DFT results

crystal & space group & case & method & remark & top zone-centre optical mode [cm^-1] \\
\hline
HfPdCuSi$_2$ & I$\bar{4}$m2 & - & PBEsol & without LO-TO splitting & 545 \\
BeCd$_2$ZnTe$_4$ & R3m & (0001) plane strained biaxially by +3% & PBE0+SOC & without LO-TO splitting & 471 \\
Mg$_2$Cd$_3$ZnS$_6$ & C222 & - & r2SCAN & without LO-TO splitting & 361 \\
ZrInSeS & R3m & - & PBEsol & without LO-TO splitting & 303 \\
Sn$_3$ZnO$_4$ & Amm2 & (001) plane strained biaxially by -1% & rVV10 & without LO-TO splitting & 496 \\
Cd$_3$Zn$_5$S$_5$Se$_3$ & P3m1 & cell parameters taken from Mg$_3$Zn$_5$S$_5$Se$_3$ & PBEsol & without LO-TO splitting & 349 \\
BaRh3B2 & P6/mmm & +1% biaxial strain in the (0001) plane & PBEsol & without LO-TO splitting & 550 \\
Cd$_2$BeSSe$_2$ & P3m1 & - & r2SCAN & without LO-TO splitting & 589 \\
Mo$_2$CrMn$_3$ & R$\bar{3}$m & ε$_{biax}$ = +1% in the (0001) plane, all other strains zero & MACE-MPA-0 (machine-learned potential) & without LO-TO splitting & 246 \\
Ga$_5$AlSb$_4$As$_2$ & P3m1 & - & PBEsol & without LO-TO splitting & 338 \\
Mo$_4$W$_5$ & P$\bar{3}$m1 & +1.5% [1$\bar{1}$00]/[0001] shear strain & CHGNet 0.3.0 (machine-learned potential) & without LO-TO splitting & 158 \\
Tl2BiOF5 & I4mm & on the lattice of Cs2BiOF5 & SevenNet-0 (machine-learned potential) & without LO-TO splitting & 608 \\